DFT results

Q: What does optB88-vdW//rev-vdW-DF2 give for the surface reaction CHCHC(O)CHC_ads → CCHC(O)CHC_ads + H_ads on single-crystal Ru(0001) (remark: the same calculation in rev-vdW-DF2 missed its lab check)?
A: The activation barrier from the adsorbed reactant is 0.30 eV.

Task: estimate the r2SCAN+rVV10 result for the band of the bend of OH bonded to Si (the lower in wavenumber of 2 such; one mode per cell) at the reacting site after the step O-H* + SiH3(NiPr2) → O-SiH3* + HNiPr2 on α-cristobalite SiO2(101) with 4.9 single silanols per nm² (1.6 nm² cell) (remark: such values missed their lab check in r2SCAN+rVV10; the product may have lower forms; less sure, as it couples to atoms that were held).
Answer: harmonic wavenumber 850 cm-1 and harmonic wavenumber with D in place of H 625 cm-1

Task: estimate the ωB97M-V/C-PCM//B3LYP-D4 result for the aqueous cleavage of the Si-O bond of Si(OSi(OH)3)2(OH)-OSi(OH)3 (a cluster model of SiO2) by acid hydrolysis with H3O⁺ (microsolvated by 3 extra waters, 1 mol/L etchant, associative route) (remark: this method missed its lab check; probably too high, as the hydronium must stay beside the bond).
Answer: Gibbs energy of the reactant complex relative to the separated reactants (25 °C) 32.2 kJ/mol, Gibbs energy of the first transition state relative to the separated reactants (Si-O forms, 25 °C) 99.5 kJ/mol, Gibbs energy of the first intermediate relative to the separated reactants (adduct, 25 °C) 97.1 kJ/mol, Gibbs energy of the second intermediate relative to the separated reactants (adduct, 25 °C) 88.9 kJ/mol, Gibbs energy of the third transition state relative to the separated reactants (Si-O breaks and H transfer, 25 °C) 89.8 kJ/mol and Gibbs energy of the product complex relative to the separated reactants (25 °C) 48.9 kJ/mol

Task: estimate the ωB97M-V/SMD//B3LYP-D4 with no outer waters result for the aqueous conversion of [Mn(C2H4NO2)(H2O)4]⁺ (octahedral, sextet, ligand bound by 1 amine N and 1 carboxyl O) to [Mn(C2H4NO2)(H2O)3]⁺ (trigonal bipyramidal, sextet, ligand bound by 1 amine N and 1 carboxyl O) (balanced by liquid water; ligand, in any protonation state: glycinate) (remark: not checked against measurements).
Answer: standard Gibbs energy change at 25 °C 12.6 kJ/mol